Calculated properties

When the reaction Ru(C6H6)(chd)* → Ru(C6H6)* + chd* on Ru(0001) precovered with 7.5 H per nm² (1.59 nm² cell, chd: 1,3-cyclohexadiene) is calculated with harmonic transition-state theory on RPBE//rev-vdW-DF2 (remark: only an estimate, as no saddle converged; may be too fast, as any rise to the separated fragments isn't counted), the log₁₀ of the reaction probability per gas-surface collision at 300 °C, without blocking by the layer is -36.9.
When the reaction chd* → cyclo[CH2CHCHCHCHCH]* + H* on Mo(110) precovered with 10.7 H per nm² (1.12 nm² cell, chd: 1,3-cyclohexadiene) is calculated with harmonic transition-state theory on optB88-vdW//rev-vdW-DF2 (remark: the same calculation in rev-vdW-DF2 missed its lab check on clean surfaces' barriers; any barrier to entering the layer is left out; may be too fast, as any rise to the separated fragments isn't counted), the log₁₀ of the reaction probability per gas-surface collision at 300 °C, without blocking by the layer is 0.0.
When the reaction Rh(C2H4)2(Cp)* → Rh(C2H4)(Cp)* + C2H4* on Rh(111) precovered with 1.9 (Cp) per nm² (1.57 nm² of surface per periodic cell) is calculated with harmonic transition-state theory on rev-vdW-DF2 (remark: this method missed its lab check on clean surfaces' barriers; any barrier to entering the layer is left out; only an estimate, as no saddle converged; may be too fast, as any rise to the separated fragments isn't counted), the log₁₀ of the reaction probability per gas-surface collision at 300 °C, without blocking by the layer is -3.1.